Computed values

ordered HfSn0.5Si0.5O4 (space group I-4m2, no. 119), (100) biaxial strain, ε∥ = +4.5%, ε⊥ = 0 / PBE0@PBE / theoretical direct gap Eg,dir 5.232 eV